First-principles data

With PET-MAD-S 1.6 (machine-learned potential), we obtain for ordered Zr$_{1.5}$Ti$_{0.5}$N (space group Pm, #6) an energy relative to the Amm2 ordering of -0.037 meV per atom. Calculations on CuNiAuZn (space group F$\bar{4}$3m, #216) with DFT (r2SCAN) yield a D(E) averaged from about 0.2 eV below to about 0.2 eV above E$_F$ of 0.423 states/eV per atom and an average electron speed at the Fermi level of 7.860 10⁵ m/s.